Calculations on W on Ge's site in diamond-cubic Ge in Fd-3m (neutral, 2 unpaired electrons, 1e20 defects/cm³, 300 K, relaxation-time approximation) with r²SCAN + T-matrix and Boltzmann transport (remark: this method missed its lab check; leaves out scattering by the defect's spin or reorientation) yield a phonon frequency (below which 50% of the heat is carried) of 1.1 THz and a phonon mean free path (below which 50% of the heat is carried) of 580 nm. With transition-state theory on RPBE//r²SCAN+rVV10, we obtain for the etch step (*Si)2(*SiF)SiF + HF(g) → (*Si)(*SiF)SiF2 + *SiH (HF breaking the Si-Si back bond; biaxially strained by -2%) on (2×1) Si(100) with one fluorine atom chemisorbed on each atom of the surface dimers (in-plane cell area of 1.14 nm²) (remark: r2SCAN+rVV10 missed its lab check on barriers) a log10 of the rate of crossing the barrier in s⁻¹ (from the gas at 1 Torr, per free site, 25 °C) of -22.8, a log10 of the rate of crossing the barrier in s⁻¹ (from the gas at 1 Torr, per free site, 250 °C) of -11.8 and a log10 of the rate of crossing the barrier in s⁻¹ (from the gas at 1 Torr, per free site, 600 °C) of -5.9. Calculations on O solute at the fcc Rh Σ3 (112)[1-10] STGB (at interstitial sites, 5.65 atoms nm⁻² of solute) with DFT-r2SCAN (remark: the solute changed the boundary's structure) yield a shortest O-Rh distance of 1.98 Å, a Bader charge of the O solute of -0.88 e and an expansion normal to the boundary, relative to the clean one of 0.35 Å. With r²SCAN on HSE06 geometries, we obtain for Mo on the Hf site (MoHf) in baddeleyite-type HfO2 (charge -2, spin 1, about C1 symmetry, nucleus: O with 3 Hf at 2.08 to 2.23 Å and 1 Mo at 2.29 Å, 2.29 Å from the atom with the most spin) (remark: this charge is never the stable one; in a test radical the isotropic part was over 25% off the all-electron value) an isotropic ¹⁷O hyperfine coupling a of -7.30 MHz and an axial ¹⁷O hyperfine coupling b (A∥ = a + 2b) of -2.14 MHz.